DFT results

bulk ZnTe (F-43m) in which In substitutes for 6.25% of the Zn (N_In = 1.1×10²¹ cm⁻³), without spin-orbit coupling, r2SCAN+rVV10 cell size and shape kept as before doping, periodically spaced neutral dopants by LAK on r2SCAN geometries (remark: not checked against measurements; its carriers are neither clearly free nor bound) => calculated band centre of the majority-spin In s impurity band in the band gap above the VBM 1.76 eV, calculated E_min − E_VBM of the majority-spin In s in-gap band 1.53 eV, calculated majority-spin In s gap-level top, E − E_VBM 1.84 eV, occupancy of the majority-spin in-gap In s level 100 %, majority-spin In s gap-level weight on In 32 %